We ran DFT-r2SCAN on GaCu₆Ge in Pmm2 and found that its bulk elastic modulus is 146 GPa.
When Re₂Gd₃B₁₀ in P2/m is calculated with DFT-PBE, the bulk elastic modulus is 204 GPa.